Relaxed structures from a DFT study of the reaction O-WCl4* + Si2H6 → O-WHCl3* + SiH2(SiH3)Cl (ligand swap with a co-reactant; following O-H* + WCl5 → O-WCl4* + HCl; the grafted W is bonded to one O and one OH of the surface) on α-cristobalite SiO2(101) with 4.9 single silanols per nm²

They can include metastable forms and reference structures, such as a clean host or a free molecule. Learned potentials proposed many of the starting structures, and made any amorphous part.

A slab (Cl4H21O64Si34W, net moment 1 μB), relaxed in r2SCAN+rVV10 with the first 40 atoms held:
124
Lattice="12.8567 0 0 -2.0524 12.6918 0 0 0 27.5" pbc="T T F"
H 7.08 2.814 6
H 3.353 5.987 6
H -0.375 9.16 6
H 8.755 12.333 6
H 1.73 0.184 6.474
H 10.859 3.357 6.474
H 7.132 6.53 6.474
H 3.405 9.703 6.474
O 5.86 1.102 7.332
O 2.133 4.275 7.332
O 11.262 7.448 7.332
O 7.535 10.621 7.332
Si 6.589 2.542 7.355
Si 2.862 5.715 7.355
Si -0.866 8.888 7.355
Si 8.264 12.061 7.355
Si 2.254 0.295 7.843
O 9.267 0.518 7.773
Si 11.383 3.467 7.843
O 5.539 3.691 7.773
Si 7.656 6.64 7.843
O 1.812 6.864 7.773
Si 3.929 9.813 7.843
O 10.941 10.037 7.773
O 0 2.816 7.898
O 9.129 5.989 7.898
O 5.402 9.162 7.898
O 1.675 12.335 7.898
Si 5.232 0.017 8.345
O 2.383 1.84 8.29
Si 1.505 3.19 8.345
O 11.512 5.013 8.29
Si 10.634 6.363 8.345
O 7.785 8.186 8.29
Si 6.907 9.536 8.345
O 4.058 11.358 8.29
O 7.806 2.577 8.414
O 4.078 5.75 8.414
O 0.351 8.923 8.414
O 9.481 12.096 8.414
Si 1.653 8.064 8.849
Si 9.103 1.715 8.861
O 10.405 2.672 8.865
Si 5.378 4.894 8.858
O 6.681 5.847 8.863
O 2.95 9.027 8.862
Si 10.784 11.238 8.855
O -0.776 12.199 8.861
O 5.209 0.678 9.82
O 1.491 3.849 9.813
O 10.617 6.994 9.832
O 6.973 10.215 9.796
O 1.483 7.472 10.34
O 8.901 1.13 10.359
O 5.186 4.353 10.37
O 10.652 10.65 10.359
O 5.464 8.546 11.141
Si 6.25 9.96 11.199
Si 4.532 0.518 11.271
O -0.025 2.267 11.265
Si 0.79 3.667 11.25
O 9.182 5.373 11.33
Si 9.954 6.798 11.289
O 1.622 11.834 11.295
O 5.203 11.161 11.468
O 3.587 1.767 11.627
O -0.197 4.906 11.564
O 8.947 8.028 11.602
Si 9.342 1.334 11.91
Si 5.64 4.599 11.91
Si 1.938 7.754 11.87
Si 11.063 10.934 11.904
O 2.033 9.349 12.119
O 10.823 0.762 12.18
O 7.091 3.965 12.185
O 3.417 7.191 12.17
O -1.697 12.515 12.186
O 9.418 2.899 12.277
O 5.783 6.172 12.258
Si 4.973 7.558 12.339
O -0.333 10.358 12.3
O 5.724 0.444 12.364
Si 12.366 1.184 12.389
O 1.956 3.711 12.364
Si 8.645 4.308 12.442
O 11.127 6.872 12.402
O 7.377 10.01 12.353
Si 1.232 10.71 12.385
Si -0.403 6.01 12.739
Si 8.706 9.167 12.734
Si 4.958 12.226 12.654
O 8.299 0.486 12.841
Si 3.282 2.885 12.773
O 0.877 6.998 12.821
O 9.982 10.16 12.829
O 4.553 3.881 12.868
O 5.28 8.356 13.734
O 1.731 11.304 13.847
O -0.238 1.817 13.862
O 8.867 4.919 13.924
H 4.919 10.341 13.94
O 4.545 11.248 13.957
H 6.163 8.234 14.118
H 0.672 1.787 14.192
O 2.85 2.214 14.179
O -0.74 5.293 14.158
O 8.302 8.511 14.162
H 9.775 4.961 14.251
H -0.232 4.519 14.421
H -0.664 8.584 14.617
H 3.52 1.754 14.714
H 8.947 8.016 14.68
H -1.437 11.86 15.057
Cl 2.527 8.895 15.307
W 2.764 11.212 15.399
Cl 5.25 0.838 15.505
H 9.204 11.059 15.574
H 10.33 7.825 15.911
Si -1.396 8.807 15.886
Si 10.631 11.003 15.98
Cl 4.484 10.888 16.872
Cl 1.11 11.393 16.923
H -0.524 8.477 17.035
H 10.754 11.548 17.355

A slab (Cl4H21O64Si34W, net moment 1 μB), relaxed in r2SCAN+rVV10 with the first 40 atoms held:
124
Lattice="12.8567 0 0 -2.0524 12.6918 0 0 0 27.5" pbc="T T F"
H 7.08 2.814 6
H 3.353 5.987 6
H -0.375 9.16 6
H 8.755 12.333 6
H 1.73 0.184 6.474
H 10.859 3.357 6.474
H 7.132 6.53 6.474
H 3.405 9.703 6.474
O 5.86 1.102 7.332
O 2.133 4.275 7.332
O 11.262 7.448 7.332
O 7.535 10.621 7.332
Si 6.589 2.542 7.355
Si 2.862 5.715 7.355
Si -0.866 8.888 7.355
Si 8.264 12.061 7.355
Si 2.254 0.295 7.843
O 9.267 0.518 7.773
Si 11.383 3.467 7.843
O 5.539 3.691 7.773
Si 7.656 6.64 7.843
O 1.812 6.864 7.773
Si 3.929 9.813 7.843
O 10.941 10.037 7.773
O 0 2.816 7.898
O 9.129 5.989 7.898
O 5.402 9.162 7.898
O 1.675 12.335 7.898
Si 5.232 0.017 8.345
O 2.383 1.84 8.29
Si 1.505 3.19 8.345
O 11.512 5.013 8.29
Si 10.634 6.363 8.345
O 7.785 8.186 8.29
Si 6.907 9.536 8.345
O 4.058 11.358 8.29
O 7.806 2.577 8.414
O 4.078 5.75 8.414
O 0.351 8.923 8.414
O 9.481 12.096 8.414
Si 1.652 8.064 8.848
Si 9.103 1.715 8.862
O 10.405 2.672 8.865
Si 5.379 4.895 8.857
O 6.682 5.848 8.862
O 2.95 9.025 8.862
Si 10.783 11.237 8.856
O -0.777 12.199 8.861
O 5.212 0.684 9.816
O 1.486 3.842 9.816
O 10.63 6.995 9.83
O 6.971 10.203 9.804
O 1.471 7.467 10.335
O 8.899 1.138 10.364
O 5.194 4.362 10.374
O 10.645 10.648 10.357
O 5.467 8.531 11.152
Si 6.256 9.944 11.214
Si 4.527 0.507 11.262
O -0.019 2.25 11.275
Si 0.788 3.655 11.254
O 9.19 5.349 11.292
Si 9.956 6.778 11.278
O 1.615 11.823 11.258
O 5.208 11.143 11.488
O 3.575 1.75 11.624
O -0.2 4.893 11.568
O 8.937 7.995 11.593
Si 9.336 1.329 11.918
Si 5.639 4.599 11.917
Si 1.926 7.752 11.864
Si 11.05 10.915 11.907
O 2.032 9.347 12.105
O 10.817 0.759 12.185
O 7.097 3.981 12.198
O 3.402 7.179 12.154
O -1.709 12.493 12.207
O 9.412 2.892 12.302
O 5.767 6.167 12.294
Si 4.953 7.554 12.348
O -0.338 10.342 12.285
O 5.715 0.429 12.358
Si 12.363 1.17 12.399
O 1.957 3.705 12.363
Si 8.656 4.311 12.43
O 11.114 6.847 12.407
O 7.382 9.985 12.37
Si 1.224 10.706 12.358
Si -0.405 6 12.74
Si 8.708 9.126 12.736
Si 4.949 12.215 12.666
O 8.288 0.482 12.844
Si 3.278 2.871 12.768
O 0.863 7.002 12.817
O 9.971 10.132 12.822
O 4.555 3.859 12.86
O 5.228 8.364 13.744
O 1.722 11.329 13.805
O -0.24 1.796 13.874
O 8.924 4.976 13.889
H 4.887 10.34 13.958
O 4.53 11.254 13.976
H 0.675 1.793 14.193
O 2.847 2.208 14.178
H 9.831 4.927 14.219
O -0.736 5.288 14.163
H 6.089 8.215 14.164
O 8.339 8.428 14.157
H 8.766 7.599 14.396
H -0.176 4.567 14.465
H 3.515 1.749 14.717
H 2.957 5.586 14.844
H 6.274 3.917 15.173
Cl 2.427 8.911 15.289
H 6.476 6.304 15.425
W 2.695 11.226 15.391
Cl 5.232 0.845 15.512
Si 5.885 5.073 16.017
Si 3.56 5.28 16.169
H 2.978 4.006 16.666
Cl 0.979 11.432 16.832
Cl 4.373 10.867 16.902
H 3.211 6.365 17.119
H 6.468 4.895 17.371

A slab (Cl4H21O64Si34W, net moment 1 μB), relaxed in r2SCAN+rVV10 with the first 40 atoms held:
124
Lattice="12.8567 0 0 -2.0524 12.6918 0 0 0 27.5" pbc="T T F"
H 7.08 2.814 6
H 3.353 5.987 6
H -0.375 9.16 6
H 8.755 12.333 6
H 1.73 0.184 6.474
H 10.859 3.357 6.474
H 7.132 6.53 6.474
H 3.405 9.703 6.474
O 5.86 1.102 7.332
O 2.133 4.275 7.332
O 11.262 7.448 7.332
O 7.535 10.621 7.332
Si 6.589 2.542 7.355
Si 2.862 5.715 7.355
Si -0.866 8.888 7.355
Si 8.264 12.061 7.355
Si 2.254 0.295 7.843
O 9.267 0.518 7.773
Si 11.383 3.467 7.843
O 5.539 3.691 7.773
Si 7.656 6.64 7.843
O 1.812 6.864 7.773
Si 3.929 9.813 7.843
O 10.941 10.037 7.773
O 0 2.816 7.898
O 9.129 5.989 7.898
O 5.402 9.162 7.898
O 1.675 12.335 7.898
Si 5.232 0.017 8.345
O 2.383 1.84 8.29
Si 1.505 3.19 8.345
O 11.512 5.013 8.29
Si 10.634 6.363 8.345
O 7.785 8.186 8.29
Si 6.907 9.536 8.345
O 4.058 11.358 8.29
O 7.806 2.577 8.414
O 4.078 5.75 8.414
O 0.351 8.923 8.414
O 9.481 12.096 8.414
Si 1.653 8.064 8.846
Si 9.102 1.716 8.863
O 10.406 2.671 8.866
Si 5.373 4.894 8.853
O 6.684 5.84 8.866
O 2.951 9.027 8.862
Si 10.784 11.238 8.858
O -0.775 12.198 8.86
O 5.229 0.684 9.814
O 1.484 3.85 9.81
O 10.646 6.963 9.846
O 6.984 10.195 9.807
O 1.488 7.465 10.333
O 8.89 1.157 10.372
O 5.127 4.36 10.358
O 10.65 10.662 10.366
O 5.547 8.463 11.151
Si 6.297 9.896 11.223
O 1.65 11.792 11.237
Si 4.555 0.479 11.26
O 0.028 2.22 11.27
Si 0.815 3.639 11.259
O 9.249 5.308 11.345
Si 10.019 6.737 11.316
O 5.224 11.07 11.516
O 3.595 1.707 11.637
O -0.186 4.856 11.607
O 8.994 7.951 11.629
Si 9.342 1.31 11.925
Si 5.63 4.542 11.886
Si 1.967 7.742 11.855
Si 11.075 10.908 11.915
O 7.087 3.875 12.033
O 10.833 0.748 12.144
O 3.446 7.161 12.126
O 2.078 9.336 12.108
O 5.749 0.387 12.349
O 2.008 3.691 12.339
O 5.795 6.095 12.313
Si 5.001 7.498 12.345
O -0.307 10.332 12.265
Si 1.256 10.688 12.346
O -1.694 12.481 12.251
Si 12.373 1.161 12.396
O 9.396 2.857 12.384
Si 8.608 4.268 12.408
O 11.174 6.796 12.444
O 7.428 9.945 12.374
Si 4.973 12.166 12.671
O 8.317 0.426 12.843
Si 3.295 2.831 12.775
Si -0.326 5.969 12.79
O 0.911 7.008 12.816
Si 8.756 9.096 12.754
O 10.013 10.109 12.834
O 4.594 3.795 12.876
O 5.271 8.302 13.746
O 1.745 11.322 13.793
O 12.557 1.824 13.865
O 8.739 5.006 13.851
H 4.895 10.312 13.982
O 4.548 11.228 13.997
H 6.15 8.189 14.14
H 0.605 1.897 14.202
O 2.834 2.177 14.177
O 8.386 8.412 14.182
H 12.064 4.423 14.342
O -0.385 5.289 14.251
H 8.858 7.613 14.436
H 8.203 4.659 14.573
H 3.49 1.711 14.724
H 3.086 5.667 14.697
H 6.399 4.083 15.312
Cl 2.457 8.919 15.297
W 2.707 11.232 15.386
Cl 5.249 0.856 15.488
H 6.526 6.429 15.738
Si 3.528 5.313 16.067
Si 5.861 5.173 16.183
H 2.961 3.999 16.456
Cl 0.973 11.456 16.804
Cl 4.363 10.898 16.929
H 3.082 6.346 17.031
H 6.316 4.891 17.567

A slab (Cl4H21O64Si34W, net moment 1 μB), relaxed in r2SCAN+rVV10 with the first 40 atoms held:
124
Lattice="12.8567 0 0 -2.0524 12.6918 0 0 0 27.5" pbc="T T F"
H 7.08 2.814 6
H 3.353 5.987 6
H -0.375 9.16 6
H 8.755 12.333 6
H 1.73 0.184 6.474
H 10.859 3.357 6.474
H 7.132 6.53 6.474
H 3.405 9.703 6.474
O 5.86 1.102 7.332
O 2.133 4.275 7.332
O 11.262 7.448 7.332
O 7.535 10.621 7.332
Si 6.589 2.542 7.355
Si 2.862 5.715 7.355
Si -0.866 8.888 7.355
Si 8.264 12.061 7.355
Si 2.254 0.294 7.843
O 9.266 0.518 7.774
Si 11.383 3.467 7.843
O 5.539 3.691 7.774
Si 7.656 6.64 7.843
O 1.812 6.864 7.774
Si 3.929 9.813 7.843
O 10.942 10.037 7.774
O 0 2.816 7.898
O 9.129 5.989 7.898
O 5.402 9.162 7.898
O 1.675 12.335 7.898
Si 5.232 0.017 8.345
O 2.383 1.84 8.29
Si 1.505 3.19 8.345
O 11.512 5.013 8.29
Si 10.634 6.363 8.345
O 7.785 8.186 8.29
Si 6.907 9.536 8.345
O 4.058 11.358 8.29
O 7.806 2.577 8.414
O 4.078 5.75 8.414
O 0.351 8.923 8.414
O 9.48 12.096 8.414
Si 1.646 8.063 8.843
Si 9.104 1.716 8.863
O 10.407 2.671 8.865
Si 5.378 4.895 8.858
O 6.682 5.846 8.863
O 2.951 9.018 8.867
Si 10.786 11.237 8.855
O -0.776 12.201 8.86
O 5.22 0.675 9.821
O 1.499 3.845 9.815
O 10.624 7.004 9.824
O 6.993 10.175 9.818
O 1.407 7.461 10.32
O 8.903 1.143 10.367
O 5.181 4.369 10.375
O 10.671 10.646 10.355
O 5.54 8.476 11.185
Si 6.32 9.893 11.247
Si 4.567 0.457 11.275
O 0.032 2.219 11.265
Si 0.823 3.631 11.261
O 9.249 5.325 11.303
Si 9.984 6.772 11.285
O 1.701 11.745 11.268
O 5.261 11.09 11.52
O -0.179 4.847 11.602
O 8.951 7.967 11.631
O 3.582 1.664 11.668
Si 1.928 7.678 11.833
Si 9.372 1.32 11.914
Si 5.658 4.571 11.914
Si -1.761 10.906 11.9
O 3.405 7.058 11.994
O 10.856 0.738 12.144
O 7.125 3.954 12.132
O 2.074 9.262 12.137
O -1.651 12.483 12.208
O 9.444 2.876 12.323
O 5.766 6.127 12.35
Si 4.921 7.5 12.321
O -0.291 10.317 12.267
O 5.768 0.395 12.357
Si 12.399 1.147 12.388
O 2.007 3.672 12.357
Si 8.673 4.293 12.423
O 11.172 6.852 12.376
O 7.426 9.921 12.418
Si 1.278 10.634 12.358
Si 5.007 12.188 12.669
O 8.339 0.46 12.845
Si 3.311 2.823 12.779
Si -0.391 5.969 12.757
O 0.913 6.929 12.835
Si 8.785 9.1 12.791
O 10.014 10.148 12.816
O 4.61 3.779 12.857
O 5.049 8.364 13.703
O 1.786 11.241 13.818
O -0.245 1.777 13.866
O 8.841 4.963 13.892
H 4.972 10.339 13.96
O 4.595 11.245 14
H 0.659 1.8 14.207
O 2.876 2.206 14.212
H 9.738 5.033 14.243
O -0.777 5.298 14.18
O 8.696 8.446 14.259
H 8.29 7.581 14.36
H 4.383 8.193 14.393
H -0.218 4.62 14.574
H 3.621 5.86 14.602
H 3.541 1.739 14.745
Cl 2.481 8.837 15.35
W 2.766 11.205 15.392
Cl 5.285 0.803 15.513
H 0.993 3.862 15.907
H 4.668 4.176 15.976
Si 3.775 5.359 15.993
Si 1.667 4.814 16.837
H 4.403 6.429 16.809
Cl 1.044 11.394 16.828
Cl 4.425 10.814 16.912
H 0.814 6.021 16.959
H 1.771 4.144 18.157

A slab (Cl4H15O64Si32W, net moment 1 μB), relaxed in r2SCAN+rVV10 with the first 40 atoms held:
116
Lattice="12.8567 0 0 -2.0524 12.6918 0 0 0 27.5" pbc="T T F"
H 7.08 2.814 6
H 3.353 5.987 6
H -0.375 9.16 6
H 8.755 12.333 6
H 1.73 0.184 6.474
H 10.859 3.357 6.474
H 7.132 6.53 6.474
H 3.405 9.703 6.474
O 5.86 1.102 7.332
O 2.133 4.275 7.332
O 11.262 7.448 7.332
O 7.535 10.621 7.332
Si 6.589 2.542 7.355
Si 2.862 5.715 7.355
Si -0.866 8.888 7.355
Si 8.264 12.061 7.355
Si 2.254 0.294 7.843
O 9.266 0.518 7.774
Si 11.383 3.467 7.843
O 5.539 3.691 7.774
Si 7.656 6.64 7.843
O 1.812 6.864 7.774
Si 3.929 9.813 7.843
O 10.942 10.037 7.774
O 0 2.816 7.898
O 9.129 5.989 7.898
O 5.402 9.162 7.898
O 1.675 12.335 7.898
Si 5.232 0.017 8.345
O 2.383 1.84 8.29
Si 1.505 3.19 8.345
O 11.512 5.013 8.29
Si 10.634 6.363 8.345
O 7.785 8.186 8.29
Si 6.907 9.536 8.345
O 4.058 11.358 8.29
O 7.806 2.577 8.414
O 4.078 5.75 8.414
O 0.351 8.923 8.414
O 9.48 12.096 8.414
Si 9.106 1.72 8.847
Si 5.38 4.892 8.85
Si 10.772 11.238 8.847
O 10.409 2.674 8.862
O 6.679 5.85 8.862
Si 1.651 8.063 8.852
O 2.948 9.026 8.866
O -0.771 12.181 8.869
O 5.252 0.614 9.85
O 1.547 3.812 9.832
O 10.686 7.019 9.816
O 6.913 10.187 9.822
O 8.908 1.147 10.338
O 5.212 4.3 10.341
O 10.503 10.669 10.334
O 1.471 7.479 10.35
O 9.276 5.311 11.199
Si 4.645 0.414 11.328
O 0.154 2.113 11.262
Si 0.919 3.54 11.292
Si 10.036 6.737 11.26
O 5.489 8.528 11.255
Si 6.282 9.939 11.286
O 1.755 11.706 11.348
O -0.114 4.734 11.636
O 8.998 7.917 11.614
O 3.649 1.632 11.672
O 5.28 11.14 11.677
Si 9.452 1.347 11.85
Si 11.032 10.818 11.85
Si 5.742 4.533 11.855
Si 1.972 7.646 11.882
O -0.35 10.144 11.92
O 10.915 0.688 12.008
O 7.21 3.903 12.077
O 3.451 7.059 12.103
O 9.61 2.91 12.23
O 5.864 6.103 12.195
Si 8.756 4.275 12.339
O 2.055 9.227 12.265
Si 1.155 10.546 12.268
O -1.637 12.361 12.291
Si 12.445 1.062 12.363
O 2.086 3.577 12.41
O 11.203 6.75 12.38
Si 4.996 7.453 12.369
O 7.474 9.929 12.376
O 5.799 0.383 12.452
O 8.407 0.617 12.828
Si 3.437 2.781 12.802
O 4.705 3.783 12.84
Si -0.348 5.875 12.762
O 0.932 6.866 12.84
Si 8.761 9.037 12.761
O 10.051 10.017 12.848
Si 5.116 12.276 12.83
O -0.251 1.763 13.817
O 8.957 4.971 13.799
O 1.153 11.131 13.834
O 5.165 8.069 13.855
H 9.848 4.911 14.171
O -0.71 5.185 14.189
H 6.061 8.196 14.191
O 8.403 8.318 14.173
O 3.184 2.137 14.266
H 8.71 7.414 14.303
O 5.057 11.685 14.322
H -0.283 4.348 14.401
H 0.292 1.307 14.472
H 4.489 10.945 14.571
H 3.933 1.965 14.84
W 1.053 10.968 15.621
Cl 2.944 9.618 15.703
Cl -0.907 12.222 15.796
Cl -0.065 9.278 16.599
Cl 2.127 12.515 16.861

A slab (Cl4H15O64Si32W, net moment 1 μB), relaxed in r2SCAN+rVV10 with the first 40 atoms held:
116
Lattice="12.8567 0 0 -2.0524 12.6918 0 0 0 27.5" pbc="T T F"
H 7.08 2.814 6
H 3.353 5.987 6
H -0.375 9.16 6
H 8.755 12.333 6
H 1.73 0.184 6.474
H 10.859 3.357 6.474
H 7.132 6.53 6.474
H 3.405 9.703 6.474
O 5.86 1.102 7.332
O 2.133 4.275 7.332
O 11.262 7.448 7.332
O 7.535 10.621 7.332
Si 6.589 2.542 7.355
Si 2.862 5.715 7.355
Si -0.866 8.888 7.355
Si 8.264 12.061 7.355
Si 2.254 0.294 7.843
O 9.266 0.518 7.774
Si 11.383 3.467 7.843
O 5.539 3.691 7.774
Si 7.656 6.64 7.843
O 1.812 6.864 7.774
Si 3.929 9.813 7.843
O 10.942 10.037 7.774
O 0 2.816 7.898
O 9.129 5.989 7.898
O 5.402 9.162 7.898
O 1.675 12.335 7.898
Si 5.232 0.017 8.345
O 2.383 1.84 8.29
Si 1.505 3.19 8.345
O 11.512 5.013 8.29
Si 10.634 6.363 8.345
O 7.785 8.186 8.29
Si 6.907 9.536 8.345
O 4.058 11.358 8.29
O 7.806 2.577 8.414
O 4.078 5.75 8.414
O 0.351 8.923 8.414
O 9.48 12.096 8.414
Si 1.646 8.062 8.844
Si 9.104 1.716 8.862
O 10.407 2.671 8.865
Si 5.376 4.894 8.86
O 6.682 5.845 8.864
O 2.951 9.019 8.866
Si 10.786 11.238 8.855
O -0.775 12.201 8.86
O 5.217 0.673 9.822
O 1.51 3.854 9.808
O 10.621 6.996 9.829
O 6.988 10.175 9.819
O 1.412 7.458 10.32
O 8.906 1.145 10.367
O 5.172 4.367 10.375
O 10.671 10.658 10.36
O 0.019 2.223 11.227
Si 0.813 3.634 11.24
O 5.509 8.492 11.182
Si 6.303 9.902 11.243
Si 4.562 0.47 11.277
O 9.21 5.343 11.307
Si 9.971 6.776 11.29
O 1.689 11.762 11.282
O 5.256 11.108 11.514
O -0.195 4.849 11.564
O 8.955 7.988 11.627
O 3.588 1.689 11.661
Si 1.909 7.681 11.841
Si 9.365 1.336 11.915
Si 5.636 4.58 11.918
Si 11.087 10.925 11.907
O 3.386 7.065 12.031
O 7.098 3.951 12.147
O 2.051 9.267 12.136
O 10.851 0.765 12.161
O -1.661 12.502 12.219
O 9.429 2.894 12.315
O 5.757 6.141 12.331
Si 4.908 7.511 12.323
O -0.304 10.336 12.284
O 5.763 0.408 12.36
Si 12.397 1.173 12.374
O 1.98 3.672 12.351
Si 8.645 4.304 12.427
O 11.15 6.833 12.392
O 7.407 9.923 12.418
Si 1.268 10.645 12.368
Si -0.405 5.946 12.744
Si 5.003 12.203 12.668
O 8.334 0.475 12.846
Si 3.292 2.836 12.779
O 0.881 6.93 12.828
Si 8.775 9.117 12.79
O 9.998 10.172 12.818
O 4.574 3.816 12.87
O 5.061 8.358 13.711
O -0.214 1.85 13.832
O 1.785 11.239 13.828
O 8.81 4.964 13.899
H 4.99 10.362 13.971
O 4.597 11.26 14
O -0.747 5.211 14.149
H 0.694 1.819 14.17
O 2.841 2.196 14.195
H 9.707 5.064 14.243
H -0.359 4.348 14.327
O 8.698 8.468 14.261
H 8.206 7.652 14.387
H 4.37 8.231 14.387
H 3.499 1.737 14.742
Cl 2.524 8.836 15.358
W 2.771 11.208 15.4
Cl 5.255 0.814 15.512
Cl 1.053 11.371 16.841
Cl 4.442 10.85 16.914
